[r2SCAN on HSE06 geometries] 4H-SiC (P63mc), interstitial C next to interstitial N, 4H polytype, charge 0, spin 1/2, about C1 symmetry, nucleus: C with 1 N at 1.43 Å, 1 C at 1.50 Å and 2 Si at 1.84 to 1.85 Å, 1.5 Å from the atom with the most spin (remark: this charge is never the stable one; in a test radical the isotropic part was over 25% off the all-electron value): isotropic ¹³C hyperfine coupling a = -14.5 MHz, axial ¹³C hyperfine coupling b (A∥ = a + 2b) = 5.32 MHz